First-principles data

ScAlN2 [No. 160], +2% biaxial strain in the (0001) plane by DFT-LDA -> E_strain 9.353 meV per atom, mean biaxial stress (tension positive) 6.446 GPa
1T-HfS2, -0.75% uniaxial strain along [11-20] by r²SCAN+D3(BJ) -> E_strain 0.636 meV per atom, axial stress under uniaxial loading (tensile positive) -1.130 GPa
ZnTe, +0.75% shear strain between [110] and [001] by OFR2 -> E_strain 0.355 meV per atom, shear stress 0.244 GPa
InSb, +3.6% uniaxial strain along [110], other dimensions held by GAM -> E_strain 8.049 meV per atom, axial stress under uniaxial loading (tensile positive) 1.869 GPa
PbSnS2 [R-3m], +1.5% biaxial strain in the (0001) plane, other dimensions held by r²SCAN -> E_strain 4.369 meV per atom, mean biaxial stress (tension positive) 1.835 GPa
In7PAs6 [R3m], +2% uniaxial strain along [11-20], other dimensions held by r²SCAN -> E_strain 3.551 meV per atom, axial stress under uniaxial loading (tensile positive) 1.986 GPa
SrCaZrPbO6 [No. 146], -1.6% uniaxial strain along [1-100] by r²SCAN -> E_strain 2.071 meV per atom, axial stress under uniaxial loading (tensile positive) -2.947 GPa
CuCd2InSe4 [No. 8], +2% biaxial strain in the (010) plane by r²SCAN+rVV10 -> E_strain 5.537 meV per atom, mean biaxial stress (tension positive) 1.700 GPa
SnGe [No. 187], +0.75% uniaxial strain along [0001] by PET-OMat-S (machine-learned potential) -> E_strain 0.542 meV per atom, axial stress under uniaxial loading (tensile positive) 0.737 GPa
Al4NAs3 [No. 38], +3% biaxial strain in the (010) plane by r²SCAN -> E_strain 17.43 meV per atom, mean biaxial stress (tension positive) 4.707 GPa
Sn3Pb5O12 [No. 1], +1% biaxial strain in the (001) plane by GGA-PBEsol -> E_strain 1.549 meV per atom, mean biaxial stress (tension positive) 1.664 GPa
Cs2RbMg3H9 [No. 166], -3% uniaxial strain along [11-20] by r²SCAN+SOC -> E_strain 2.253 meV per atom, axial stress under uniaxial loading (tensile positive) -1.518 GPa
YNbO4 [I41/amd], +4.5% shear strain between [100] and [001] by PET-OMAD-S+D3(BJ) (machine-learned potential) -> E_strain 2.722 meV per atom, shear stress 1.337 GPa
Ta2WSiC4 [No. 156], -0.8% biaxial strain in the (0001) plane by MACE-MPA-0 (machine-learned potential) -> E_strain 1.136 meV per atom, mean biaxial stress (tension positive) -1.813 GPa
cinnabar-phase CdTe, -0.5% uniaxial strain along [1-100] by GGA-PBEsol -> E_strain 0.123 meV per atom, axial stress under uniaxial loading (tensile positive) -0.206 GPa
Sn3GeSi6 [No. 160], +2.25% shear strain between [0001] and [11-20] by PET-MAD-S 1.6+D3(BJ) (machine-learned potential) -> E_strain 1.132 meV per atom, shear stress 0.703 GPa
K2HOCl [No. 11], -1% uniaxial strain along [001] by MACE-MPA-0 (machine-learned potential) -> E_strain 0.209 meV per atom, axial stress under uniaxial loading (tensile positive) -0.298 GPa
CaGaAlSe2S2 [P21], +1.6% biaxial strain in the (010) plane by r²SCAN -> E_strain 4.336 meV per atom, mean biaxial stress (tension positive) 1.730 GPa
W, +0.5% uniaxial strain along [111] by PET-OMat-S (machine-learned potential) -> E_strain 0.459 meV per atom, axial stress under uniaxial loading (tensile positive) 1.768 GPa
BaY2O4 [No. 227], +0.75% biaxial strain in the (110) plane by GGA-PBEsol -> E_strain 0.893 meV per atom, mean biaxial stress (tension positive) 1.252 GPa
BaAsF [Cmcm], -1% biaxial strain in the (001) plane by rev-vdW-DF2 -> E_strain 1.554 meV per atom, mean biaxial stress (tension positive) -1.039 GPa
Hf2PtS5Se [No. 156], -1% uniaxial strain along [1-100] by r²SCAN+D3(BJ)-ATM -> E_strain 1.039 meV per atom, axial stress under uniaxial loading (tensile positive) -1.523 GPa
SrYScTe4 [No. 10], +0.8% biaxial strain in the (001) plane by GGA-PBEsol -> E_strain 0.881 meV per atom, mean biaxial stress (tension positive) 0.506 GPa
Mg3NSb [No. 221], +1.6% biaxial strain in the (001) plane by LAK -> E_strain 3.983 meV per atom, mean biaxial stress (tension positive) 2.576 GPa